Computed values

With r2SCAN+DMFT at 600 K with a fixed double counting, we obtain for tetragonal Mn2Ga5 [P4/mbm, no. 127] a DMFT luminous transmittance of a 10 nm thick metallic film of 15 %, a paramagnetic gap from the DMFT optics calculation of 0.0 eV, a ∫σ_DMFT(ω)dω/∫σ_band(ω)dω for ħω below 0.5 eV of 74 %, a DMFT absorption coefficient at 5000 nm of 24.0 per μm, a reflectivity at 5000 nm (DMFT) of 81 % and a solar absorptance α_s of a planar surface (DMFT) of 39.6 %.
With r2SCAN+DMFT at 600 K with no U on the anions and a fixed double counting, we obtain for orthorhombic Mn3As [Cmcm, no. 63] a DMFT luminous transmittance of a 10 nm thick metallic film of 25 %, a paramagnetic gap from the DMFT optics calculation of 0.0 eV, a ∫σ_DMFT(ω)dω/∫σ_band(ω)dω for ħω below 0.5 eV of 67 %, a DMFT absorption coefficient at 5000 nm of 20.1 per μm, a reflectivity at 5000 nm (DMFT) of 78 % and a solar absorptance α_s of a planar surface (DMFT) of 43.5 %.
With r2SCAN+DMFT at 600 K with a fixed double counting, we obtain for cubic Mn2VAl [Fm-3m, no. 225] a DMFT luminous transmittance of a 10 nm thick metallic film of 16 %, a paramagnetic gap from the DMFT optics calculation of 0.0 eV, a ∫σ_DMFT(ω)dω/∫σ_band(ω)dω for ħω below 0.5 eV of 67 %, a DMFT absorption coefficient at 5000 nm of 20.9 per μm, a reflectivity at 5000 nm (DMFT) of 79 % and a solar absorptance α_s of a planar surface (DMFT) of 36.1 %.
Calculations on orthorhombic Mn3Fe2SiC [Cmcm, no. 63] with r2SCAN+DMFT at 600 K with a fixed double counting yield a DMFT luminous transmittance of a 10 nm thick metallic film of 23 %, a paramagnetic gap from the DMFT optics calculation of 0.0 eV, a ∫σ_DMFT(ω)dω/∫σ_band(ω)dω for ħω below 0.5 eV of 87 %, a DMFT absorption coefficient at 5000 nm of 23.5 per μm, a reflectivity at 5000 nm (DMFT) of 81 % and a solar absorptance α_s of a planar surface (DMFT) of 40.5 %.
With r2SCAN+DMFT at 600 K with a fixed double counting, we obtain for Heusler Co2VSn a DMFT luminous transmittance of a 10 nm thick metallic film of 24 %, a paramagnetic gap from the DMFT optics calculation of 0.0 eV, a ∫σ_DMFT(ω)dω/∫σ_band(ω)dω for ħω below 0.5 eV of 77 %, a DMFT absorption coefficient at 5000 nm of 22.1 per μm, a reflectivity at 5000 nm (DMFT) of 81 % and a solar absorptance α_s of a planar surface (DMFT) of 40.6 %.
With r2SCAN+DMFT at 600 K with a fixed double counting, we obtain for Mn6FeCo5 [Immm] a DMFT luminous transmittance of a 10 nm thick metallic film of 18 %, a paramagnetic gap from the DMFT optics calculation of 0.0 eV, a ∫σ_DMFT(ω)dω/∫σ_band(ω)dω for ħω below 0.5 eV of 41 %, a DMFT absorption coefficient at 5000 nm of 30.4 per μm, a reflectivity at 5000 nm (DMFT) of 85 % and a solar absorptance α_s of a planar surface (DMFT) of 31.2 %.
With r2SCAN+DMFT at 600 K with a fixed double counting, we obtain for tetragonal Zr2Co2In [P4/mbm, no. 127] a DMFT luminous transmittance of a 10 nm thick metallic film of 21 %, a paramagnetic gap from the DMFT optics calculation of 0.0 eV, a ∫σ_DMFT(ω)dω/∫σ_band(ω)dω for ħω below 0.5 eV of 92 %, a DMFT absorption coefficient at 5000 nm of 32.1 per μm, a reflectivity at 5000 nm (DMFT) of 86 % and a solar absorptance α_s of a planar surface (DMFT) of 40.6 %.
With r2SCAN+DMFT at 600 K with a fixed double counting, we obtain for hexagonal Ta2MnFe3 [P63/mmc, no. 194] a DMFT luminous transmittance of a 10 nm thick metallic film of 13 %, a paramagnetic gap from the DMFT optics calculation of 0.0 eV, a ∫σ_DMFT(ω)dω/∫σ_band(ω)dω for ħω below 0.5 eV of 93 %, a DMFT absorption coefficient at 5000 nm of 30.5 per μm, a reflectivity at 5000 nm (DMFT) of 85 % and a solar absorptance α_s of a planar surface (DMFT) of 33.5 %.